Computed values

CrTl2Cl5 in P4/mmm, tetragonal was studied in r2SCAN+U, where its density equals 4.58 g/cm³ and its energy above competing phases equals 39 meV/atom.
Within r2SCAN+D4, NbTeI3 in P2/c, monoclinic is found to have a density of 5.45 g/cm³ and an energy above competing phases of -19 meV/atom.
Within r²SCAN, Nb2RbO4 in Pmm2, orthorhombic is found to have a density of 5.21 g/cm³, an energy above competing phases of 13 meV/atom, a cohesive energy of 6.14 eV/atom and a states at Fermi level of 0.21 per eV per atom.
Within r2SCAN+U, MnTl2F6 in P4_2/mmc, tetragonal is found to have a density of 6.13 g/cm³.